First-principles data

We ran a learned potential (on structures that it relaxed and DFT didn't) on MgGa2GeN4 (I-42m) (ion: Cu, by: interstitial, directions: 1) and found that its copper interstitial migration energy along the most favorable pathway (machine-learning potential) is 1.19 eV.
When Fe9O10 (P-1) (ion: Cu, by: interstitial, directions: 1) is calculated with a learned potential (on structures that it relaxed and DFT didn't) (remark: here with no correction for the supercell's size), the copper interstitial migration energy along the most favorable pathway (machine-learning potential) is 1.804 eV.